## Mn-Pt compound MnPt2 (I4_1/amd, #141)
PBEsol results
ρ (I ∥ a) at 300 K: 15 μΩ cm
electrical resistivity along the c axis at 300 K: 46 μΩ cm

## scandium zinc germanide ScZnGe (P6_3/mmc, #194)
r2SCAN results
ρ (I ∥ a) at 300 K: 26 μΩ cm
electrical resistivity along the c axis at 300 K: 59 μΩ cm

## TmPt2Si (Pnma)
r2SCAN results
ρ (I ∥ a) at 300 K: 82 μΩ cm
300 K resistivity in the b direction: 48 μΩ cm
electrical resistivity along the c axis at 300 K: 44 μΩ cm

## Hf-Ni-Au compound HfNiAu (I4mm, #107)
PBEsol + spin-orbit coupling results
ρ (I ∥ a) at 300 K: 13 μΩ cm
electrical resistivity along the c axis at 300 K: 19 μΩ cm

## scandium telluride ScTe2 (Immm, #71)
PBEsol + spin-orbit coupling results
ρ (I ∥ a) at 300 K: 84 μΩ cm
300 K resistivity in the b direction: 14 μΩ cm
electrical resistivity along the c axis at 300 K: 260 μΩ cm

## scandium platinum silicide ScPt5Si (P4/mmm, #123)
r2SCAN results
ρ (I ∥ a) at 300 K: 8.5 μΩ cm
electrical resistivity along the c axis at 300 K: 13 μΩ cm

## yttrium aluminum germanide YAlGe (Cmcm, #63)
r2SCAN results
ρ (I ∥ a) at 300 K: 14 μΩ cm
300 K resistivity in the b direction: 28 μΩ cm
electrical resistivity along the c axis at 300 K: 17 μΩ cm

## ε-TaN (P-62m, #189)
PBEsol + spin-orbit coupling results
ρ (I ∥ a) at 300 K: 12 μΩ cm
electrical resistivity along the c axis at 300 K: 12 μΩ cm
measured: resistivity 128 μΩ cm (ε)

## SrRh6As4 (P-6m2)
r2SCAN results
ρ (I ∥ a) at 300 K: 53 μΩ cm
electrical resistivity along the c axis at 300 K: 57 μΩ cm

## BaPd2P4 (I4/mmm)
r2SCAN results
ρ (I ∥ a) at 300 K: 40 μΩ cm
electrical resistivity along the c axis at 300 K: 82 μΩ cm

## Pt-Sn compound Pt2Sn3 (P6_3/mmc, #194)
PBEsol + spin-orbit coupling results
ρ (I ∥ a) at 300 K: 14 μΩ cm
electrical resistivity along the c axis at 300 K: 47 μΩ cm

## CuSi (Immm)
r2SCAN results
ρ (I ∥ a) at 300 K: 6.8 μΩ cm
300 K resistivity in the b direction: 7.0 μΩ cm
electrical resistivity along the c axis at 300 K: 8.8 μΩ cm

## Nb5Pd4P4 (I4/m)
r2SCAN results
ρ (I ∥ a) at 300 K: 71 μΩ cm
electrical resistivity along the c axis at 300 K: 67 μΩ cm

## barium manganese germanide BaMn2Ge2 (I4/mmm, #139)
PBEsol results
ρ (I ∥ a) at 300 K: 72 μΩ cm
electrical resistivity along the c axis at 300 K: 97 μΩ cm

## Y3Mg3IrCuAl (P-6, #174)
PBEsol + spin-orbit coupling results
ρ (I ∥ a) at 300 K: 97 μΩ cm
electrical resistivity along the c axis at 300 K: 42 μΩ cm

## scandium sulfide Sc4S3 (Cmmm, #65)
r2SCAN results
ρ (I ∥ a) at 300 K: 70 μΩ cm
300 K resistivity in the b direction: 45 μΩ cm
electrical resistivity along the c axis at 300 K: 38 μΩ cm